Computed values

| Compound | Symmetry | Theory | Result |
|---|---|---|---|
| Mg1 N6 Sc2 Zr3 | C2/m, monoclinic | DFT-r2SCAN | real part of the dielectric function at 633 nm -0.28; imaginary dielectric function ε_2(633 nm) 0.80 |
| RhPd14Ga | Amm2 | DFT-r2SCAN | net magnetization 0.33 μB/atom |